ωB97X-D3(BJ) gives gaseous Co(allyl)(CO)3 (name: (allyl)tricarbonylcobalt) a Hirshfeld partial charge on cobalt of -0.02 e, an allyl Hirshfeld charge of 0.01 e and a sum of the C and O Hirshfeld charges in each carbonyl ligand of 0.00 e.
PBE0-D3(BJ)//ωB97X-D3(BJ) gives H⁻ production by DEA to gas-phase SiH(OH) with Si(OH) as the neutral fragment (remark: not checked against measurements) a reaction threshold energy from thermochemistry at 0 K of 2.39 eV.
ωB97M-V//r2SCAN+rVV10 gives the reaction Zn (adatom) + In (top layer) → Zn (top layer) + In (adatom) (an adatom's exchange into the top layer) on clean InP(110) (1.47 nm² cell) (remark: not checked against measurements) an energy barrier of 1.29 eV and a reverse activation energy of 1.60 eV.
binary-encounter-Bethe (BEB) theory on Hartree-Fock orbitals with an ωB97M-V threshold predicts that gaseous SiH2FBr (name: bromofluorosilane) (remark: not checked against measurements) has a peak electron-impact total ionization cross section (TICS) of 7.93 Å² and a peak position of the electron-impact ionization cross section of 73 eV.
r2SCAN predicts that an O atom (bonded to 1 Ga and 2 Zn; 3.70 Å from the defect) at an O vacancy holding two H (charge +2; as one H on metal and a hydroxyl; the missing O was bonded to 1 In, 1 Ga and 2 Zn; nearest metals In at 2.0 Å, Zn at 2.2 Å, Zn at 2.4 Å, Ga at 2.6 Å and Zn at 3.5 Å) in In-Ga-Zn oxide (amorphous, 1:1:2 metal atomic ratio) (remark: not checked against measurements; a learned potential made the glass; includes a lasting rearrangement of the glass; without the cell's charged background, about 0.2 eV higher per unit of positive charge; with the core hole its sign may differ) has an initial-state chemical shift of the O 1s binding energy from its mean in the defect-free film of 0.25 eV and an O 1s binding energy shift without final-state effects, relative to the same atom in the absence of the defect of 0.20 eV.
optB88-vdW//rev-vdW-DF2 predicts that Ti(NH₂)F₄(ad) → Ti(HF)(NH)F₃(ad) on TiN(100) (N/Ti-terminated) (remark: this method puts whole depositions too far uphill) has a ΔE_rxn (species adsorbed separately) of 1.66 eV.
binary-encounter-Bethe (BEB) theory on Hartree-Fock orbitals with an ωB97M-V threshold gives gaseous CdI (name: cadmium monoiodide) (remark: not checked against measurements) an electron-impact ionization rate constant (Maxwellian EEDF, Te = 2 eV) of 8.5e-16 m³/s, an electron-impact ionization rate constant (Maxwellian EEDF, Te = 3 eV) of 5.1e-15 m³/s, an electron-impact ionization rate constant (Maxwellian EEDF, Te = 5 eV) of 2.5e-14 m³/s and an electron-impact ionization rate constant (Maxwellian EEDF, Te = 10 eV) of 9.6e-14 m³/s.
r2SCAN on HSE06 geometries gives Sb on N's site in beta-Si3N4 [P63/m] (charge +1, spin 1/2, on the N site with 3 Si at a mean 1.74 Å, about Cs symmetry, nucleus: Si with 3 N at 1.72 to 1.77 Å and 1 Sb at 2.41 Å, 2.41 Å from the atom with the most spin, mean of 2 alike) (remark: this charge is never the stable one) an atomic spin population (Voronoi partitioning) of 0.016 electrons.